Simulation summary

| Crystal | Functional | Remark | Result |
|---|---|---|---|
| WSe2(0001)/TiO2(110) [P4_2/mnm] interface | r2SCAN+rVV10 | - | W_sep 0.318 J m⁻²; shortest interatomic distance across the interface 3.11 Å; interface dipole potential -0.271 eV |
| ScRh3(111)/WN(0001) interface | r2SCAN+rVV10 | - | W_sep 6.37 J m⁻²; shortest interatomic distance across the interface 2.61 Å; contact potential difference Φ(ScRh3) − Φ(WN) -0.985 eV |
| WSe2(0001)/AlF3(10-11) interface | r2SCAN+rVV10 | - | W_sep 0.169 J m⁻²; shortest interatomic distance across the interface 3.14 Å; interface dipole potential -0.208 eV |
| Nb2Se3(10-1)/TbN(100) interface | r2SCAN+rVV10 | this method failed a lab check: work of separation | W_sep 0.889 J m⁻² |
| CaO(100)/MgAl2C2(10-11) interface, fit 2 | r2SCAN+rVV10 | - | W_sep 1.69 J m⁻²; shortest interatomic distance across the interface 1.86 Å; interface dipole potential -1.79 eV |
| Al(110)/ZrOS(110) interface | r2SCAN+rVV10 | this method failed a lab check: work of separation | W_sep 0.994 J m⁻² |
| Sm2O2Te(103)/Ge(110) interface | r2SCAN+rVV10 | - | W_sep 0.979 J m⁻²; shortest interatomic distance across the interface 1.96 Å; interface dipole potential -1.36 eV |
| Pm-3m CuAu3(100) on F-43m ZnTe(100) | r2SCAN+rVV10 | this method failed a lab check: work of separation | W_sep 1.43 J m⁻² |
| PrAlO3(11-20)/Te(10-10) interface | r2SCAN+rVV10 | - | W_sep 0.373 J m⁻²; shortest interatomic distance across the interface 2.99 Å; interface dipole potential 0.346 eV |
| Ir(110)/Zn2V2O7(021) interface | r2SCAN+rVV10 | this method failed a lab check: work of separation | W_sep 1.87 J m⁻² |
| Nd2O2Se(01-11)/orthorhombic BaTiO3(100) interface | r2SCAN+rVV10 | - | W_sep 1.62 J m⁻²; shortest interatomic distance across the interface 1.96 Å; interface dipole potential -0.559 eV |
| Fm-3m YSb(100) on Fm-3m TaC(100) | r2SCAN+rVV10 | - | W_sep 1.20 J m⁻²; shortest interatomic distance across the interface 2.65 Å; contact potential difference Φ(YSb) − Φ(TaC) 0.477 eV |